Computed values

ωB97M-V/SMD//B3LYP-D4 run on H3O⁺-assisted Si–O bond scission of Si(OH)2F-OH by aqueous HF, 3 further explicit waters, etchant at 1 mol/L, its parts already together, associative path (remark: this method missed its lab check) finished: overall free-energy barrier ΔG‡ (25 °C, largest climb from the reactants or any earlier minimum) = 46.1 kJ mol⁻¹, log10(k_Eyring/s⁻¹) per bond at 25 °C with 1 mol/L pre-associated etchant = 4.7
ωB97M-V/C-PCM//B3LYP-D4 run on aqueous oxidation of the Si-Si bond of SiH2(OH)-SiH2BH3⁻ (a cluster model of boron-doped silicon) by H2O2, 3 further explicit waters, etchant at 1 mol/L, multistep oxidation (remark: this method missed its lab check) finished: overall free-energy barrier ΔG‡ (25 °C, largest climb from the reactants or any earlier minimum) = 122.5 kJ mol⁻¹, log₁₀(k_TST/s⁻¹) per bond (25 °C, [etchant] = 1 M) = -8.7
ωB97M-V/SMD//B3LYP-D4 run on HF-mediated Si–N bond cleavage in the Si(OH)3-N(SiH3)2 cluster model of SiN_x in water, 3 further explicit waters, etchant at 1 mol/L, associative path (remark: this method missed its lab check; ωB97M-V's Si-N barriers are far below those from measured etch rates) finished: overall free-energy barrier ΔG‡ (25 °C, largest climb from the reactants or any earlier minimum) = 61.9 kJ mol⁻¹, log₁₀(k_TST/s⁻¹) per bond (25 °C, [etchant] = 1 M) = 1.9, log10 of the dilute-limit bimolecular TST rate constant per bond in M⁻¹ s⁻¹ at 25 °C = 1.9
LC-ωPBE-D3(BJ)/SMD//B3LYP-D4 run on the aqueous cleavage of the Si-N bond of Si(OH)3-NH2 (a cluster model of silicon nitride) by water, 6 further explicit waters, in pure water, associative path (remark: this method missed its lab check; ωB97M-V's Si-N barriers are far below those from measured etch rates) finished: overall free-energy barrier ΔG‡ (25 °C, largest climb from the reactants or any earlier minimum) = 44.2 kJ mol⁻¹, decadic logarithm of the Eyring–Polanyi rate per bond in s⁻¹ at 25 °C in neat water = 5.0
ωB97M-V/SMD//B3LYP-D4 run on cleavage of the Si–Ge bond by aqueous HF2⁻ in the Si(GeH3)F2-GeH3 cluster model of SiGe, 3 further explicit waters, etchant at 1 mol/L, an alternative to the lowest path found, associative path (remark: this method missed its lab check; ωB97M-V's barriers for Ge and SiGe are far above those from measured etch rates) finished: overall free-energy barrier ΔG‡ (25 °C, largest climb from the reactants or any earlier minimum) = 36.0 kJ mol⁻¹
LC-ωPBE-D3(BJ)/SMD//B3LYP-D4 run on the aqueous cleavage of the Sn-O bond of Sn(OH)3-OSn(OH)2CH3 (a cluster model of a tin-oxo resist) by HF2⁻, 3 further explicit waters, etchant at 1 mol/L, an alternative to the lowest path found, a path on which the metal first binds the new group (remark: this method missed its lab check; the metal has fewer neighbors than in many solids, so may react far more easily than its film; the metal may hold too few waters; ωB97M-V's barriers on metals are below measured ones; forms with a further bridge, which can be much lower, were left out) finished: overall free-energy barrier ΔG‡ (25 °C, largest climb from the reactants or any earlier minimum) = 53.2 kJ mol⁻¹
LC-ωPBE-D3(BJ)/SMD//B3LYP-D4 run on oxidation of the Si-Si linkage in Si(OH)3-SiH3 (a molecular model of silicon) in aqueous media with H2O2 as the oxidant, 3 further explicit waters, etchant at 1 mol/L, multistep oxidation (remark: this method missed its lab check) finished: overall free-energy barrier ΔG‡ (25 °C, largest climb from the reactants or any earlier minimum) = 125.7 kJ mol⁻¹, log₁₀(k_TST/s⁻¹) per bond (25 °C, [etchant] = 1 M) = -9.2
DLPNO-CCSD(T)/CBS//B3LYP-D4 plus ωB97M-V/SMD solvation run on reaction of the F⁻ anion with the silicon nitride model compound Si(OH)F2-NHSiH3 to break the Si–N bond under aqueous conditions, 3 further explicit waters, etchant at 1 mol/L, associative path (remark: this method missed its lab check; ωB97M-V's Si-N barriers are far below those from measured etch rates) finished: maximum Gibbs energy rise from the reactants or any on- or off-path minimum to a later transition state at 25 °C = 68.2 kJ mol⁻¹, log₁₀(k_TST/s⁻¹) per bond (25 °C, [etchant] = 1 M) = 0.9
LC-ωPBE-D3(BJ)/SMD//B3LYP-D4 run on the aqueous cleavage of the Si-O bond of Si(OH)3-OSiH3 (a cluster model of SiO2) by H3PO4, 3 further explicit waters, etchant at 1 mol/L, an alternative to the lowest path found, associative path (remark: this method missed its lab check) finished: overall free-energy barrier ΔG‡ (25 °C, largest climb from the reactants or any earlier minimum) = 83.2 kJ mol⁻¹
ωB97M-V/SMD//B3LYP-D4 run on aqueous oxidation of the Si-Si bond of SiH-Si at a corner of a ten-atom cage cut from silicon and capped with H, as on a (111) face (a cluster model of silicon) by peracetic acid, 3 further explicit waters, etchant at 1 mol/L, one-step oxidation (remark: this method missed its lab check) finished: overall free-energy barrier ΔG‡ (25 °C, largest climb from the reactants or any earlier minimum) = 121.4 kJ mol⁻¹, log₁₀(k_TST/s⁻¹) per bond (25 °C, [etchant] = 1 M) = -8.5, log10 of the dilute-limit bimolecular TST rate constant per bond in M⁻¹ s⁻¹ at 25 °C = -8.5
ωB97M-V/C-PCM//B3LYP-D4 run on HF-mediated Si–Ge bond scission in the SiGe model cluster SiH2(OH)-GeH3 in water, 3 further explicit waters, etchant at 1 mol/L, associative path (remark: this method missed its lab check; ωB97M-V's barriers for Ge and SiGe are far above those from measured etch rates) finished: overall free-energy barrier ΔG‡ (25 °C, largest climb from the reactants or any earlier minimum) = 69.6 kJ mol⁻¹, log₁₀(k_TST/s⁻¹) per bond (25 °C, [etchant] = 1 M) = 0.6
PBE0-D3(BJ)/SMD//B3LYP-D4 run on the aqueous cleavage of the Si-N bond of Si(NH2)F2-NHSiH3 (a cluster model of silicon nitride) by water, 3 further explicit waters, in pure water, associative path (remark: this method missed its lab check; probably overstates the barrier, as another protonated group would leave first; another path, with a much lower barrier, may be taken instead; ωB97M-V's Si-N barriers are far below those from measured etch rates) finished: overall free-energy barrier ΔG‡ (25 °C, largest climb from the reactants or any earlier minimum) = 53.1 kJ mol⁻¹, decadic logarithm of the Eyring–Polanyi rate per bond in s⁻¹ at 25 °C in neat water = 3.5